First-principles data

Formula & System & Method & Remark & Result \\
\hline
vacuum-separated HfO2 (010) slab containing 2 cation planes and constructed from the non-centrosymmetric orthorhombic structure (space group Pca2_1) & polar axis along c, 2 H2O adsorbed on each surface per 26 Å² cell & r²SCAN+rVV10 & not checked against measurements & deviation of the cation interplanar spacing d_1,2 from its bulk value (planes indexed from the surface, averaged over the two film surfaces) -1.4 % \\
a free-standing (110) film of 12 cation layers cut from tetragonal (P42/nmc) Hf0.5Zr0.5O2 & indexed on a 3.6 × 3.6 × 5.2 Å cell, Hf and Zr in alternate planes, bare & r²SCAN+rVV10 & this method missed its lab check; it may have no barrier to the lower form; only metastable & deviation of the cation interplanar spacing d_1,2 from its bulk value (planes indexed from the surface, averaged over the two film surfaces) 5.1 %; deviation of the cation interplanar spacing d_2,3 from its bulk value (planes indexed from the surface, averaged over the two film surfaces) 4.6 %; deviation of the cation interplanar spacing d_3,4 from its bulk value (planes indexed from the surface, averaged over the two film surfaces) 1.8 %; deviation of the cation interplanar spacing d_4,5 from its bulk value (planes indexed from the surface, averaged over the two film surfaces) 1.2 %; deviation of the cation interplanar spacing d_5,6 from its bulk value (planes indexed from the surface, averaged over the two film surfaces) 0.1 %; deviation of the cation interplanar spacing d_6,7 from its bulk value (planes indexed from the surface, averaged over the two film surfaces) 0.1 % \\